First-principles data

compound; symmetry; case; theory; work function [eV]
Mg₂Ni₃Si(202̄5) slab; R3̄m, rhombohedral; non-spin-polarized; r2SCAN; 3.9